Computed values

At the r2SCAN on HSE06 geometries level, an Os dopant on a Zr site in monoclinic ZrO2 (charge -3, spin 1/2, about C1 symmetry, nucleus: O with 1 Os at 1.97 Å and 2 Zr at 2.00 to 2.12 Å, 1.97 Å from the atom with the most spin) (remark: this charge is never the stable one) shows a ¹⁷O quadrupolar coupling constant C_Q of -2.20 MHz and a spin-up minus spin-down electron count in the atom's Voronoi cell of 0.076 electrons.